DFT results

AuAgCuZn [F-43m, #216] by DFT-PBEsol → elastic stiffness coefficient c44 74.63 GPa, free-carrier plasma energy averaged over all directions 8.997 eV, orientationally averaged ρλ figure of merit 7.764 10⁻¹⁶ Ω m², VRH Poisson's ratio 0.418
Ba3P2O2Se6 [P-3m1, #164], +0.75% biaxial strain in the (0001) plane by PET-OMat-S (machine-learned potential) → V/N 29 Å³/atom
Zr6AgGa [Pm-3, #200] by DFT-r2SCAN → e-ph coupling constant 0.660, conduction-electron mean free path at 300 K 3.988 nm
potassium sulphide [Fm-3m, #225] by DFT (LDA) (remark: without LO-TO splitting) → maximum zone-center phonon frequency (no LO-TO splitting) 182 1/cm
Ga5P3Sb2 [R3m, #160] by DFT-PBEsol (remark: without LO-TO splitting) → maximum zone-center phonon frequency (no LO-TO splitting) 356 1/cm
Ag10PtAu [Fmmm, #69], -1.5% biaxial strain in the (100) plane by r2SCAN+SOC → density of states within about 0.4 eV of the Fermi energy 0.263 states/eV per atom
TaNbSi2C4 [P3m1, #156] by DFT-HSE06 (remark: doubtful: the average over energy may be far from the value at the Fermi level itself, and can even change the other way) → density of states within about 0.2 eV of the Fermi energy 0.223 states/eV per atom
BeZn2CdS4 [P-42m, #111] by DFT-PBEsol → directionally averaged hole effective mass (harmonic mean) 0.408 m0, G_VRH 32.88 GPa, Young's modulus (Voigt–Reuss–Hill average) 86.43 GPa, largest normal-mode wavenumber at the simulation cell's Brillouin-zone center 490.9 1/cm, formation energy referenced to the P-43m phases of BeCd3S4 and BeZn3S4 16.76 meV per atom, VRH Poisson's ratio 0.314
Li3SbSe2S2 [Fmm2, #42] by DFT-HSE06 → crystallographic density Dx 3.224 g/cm^3, avg. NN distance rNN 2.423 Å, lattice parameter along the a axis 8.180 Å, unit cell dimension b 8.230 Å, length of lattice vector c 11.16 Å, average distance from S to its 4 nearest neighbors 2.430 Å
TiW5Si4 [P4/mmm, #123] by r2SCAN+D3(BJ)-ATM → density of states within about 0.2 eV of the Fermi energy 0.725 states/eV per atom
Cd5HgS4Te2 [P3m1, #156] by HISS → average electron effective mass 0.15 m0
Cs3NaAuI2Cl [Pm, #6] by DFT-PBEsol (remark: doubtful) → directionally averaged hole effective mass (harmonic mean) 1.386 m0
TiCu2 [Cmcm, #63] by PBEsol+SOC (remark: doubtful: it includes the strain energy of another functional's geometry) → relative energy E_rel (reference: P6/mmm structure) 5.64 meV per atom
AgSeF6 [Fm-3m, #225] by DFT (LDA) → density of states within about 0.2 eV of the Fermi energy 0.153 states/eV per atom, G_VRH 17.63 GPa, Young's modulus (Voigt–Reuss–Hill average) 49.10 GPa, elastic stiffness coefficient c11 167.7 GPa, elastic stiffness coefficient c12 29.92 GPa, elastic stiffness coefficient c44 3.48 GPa
Pd4Au4Ge [I4/mmm, #139] by PET-OMat-S (machine-learned potential) (remark: without LO-TO splitting) → maximum zone-center phonon frequency (no LO-TO splitting) 170 1/cm
Ta3N2 [R-3c] by rSCAN → density of states within about 0.2 eV of the Fermi energy 0.431 states/eV per atom
TaNb2Mn3Co3Ga3 [Imm2, #44] by DFT-PBEsol → polycrystalline longitudinal sound velocity 6.119 km s⁻¹, transverse acoustic velocity vT in polycrystalline form 3.313 km s⁻¹, Debye temperature from elastic wave velocities 472.4 K
K2Li2SSe [P4mm, #99] by DFT-r2SCAN → V/N 23 Å³/atom
Ta2Nb2CN [P3m1, #156] by WC → V/N 14 Å³/atom
Au2CdI4 [P-42m, #111] by DFT-HSE06 → calculated direct gap Eg,dir 1.894 eV
NbW [Fd-3m], -2% uniaxial strain along [001] by MVS → density of states within about 0.2 eV of the Fermi energy 0.663 states/eV per atom, ⟨vF⟩ 6.951 10⁵ m/s
magnesium hafnate [R-3, #148] by DFT-HSE06 → calculated direct gap Eg,dir 6.763 eV
HfTiNbPd [P4mm] by SevenNet-0 (machine-learned potential) (remark: doubtful: it relaxed to a cell whose proportions differ from the given one's by over 8%; without LO-TO splitting) → maximum zone-center phonon frequency (no LO-TO splitting) 199 1/cm
La2AsSe [P4/mmm, #123] by HISS (remark: without LO-TO splitting) → maximum zone-center phonon frequency (no LO-TO splitting) 181 1/cm